DFT results

formula & case & theory & remark & shortest bond length O-Zr [Å] & longest bond length O-Zr [Å] & bond length O-Hf (to the adsorbate) [Å] \\
\hline
surface-hydroxylated m-ZrO$_{2}$(001) (7.5 OH_br/nm²) & surface O atom (bonded to 2 Zr, and to Hf of the adsorbate; 0.7 Å below the adsorbate-free surface's top heavy atom) beside the adsorbed product of the step O-Hf(NEtMe)3* + H2O → O-Hf(NEtMe)2(OH)* + HNEtMe (earlier: Hf(NEtMe)4 binds at O-H and loses NEtMe as HNEtMe), coverage 0.93 × 10¹⁴ cm⁻² & r2SCAN+rVV10 & the product may have lower forms & 2.04 & 2.16 & 2.17 \\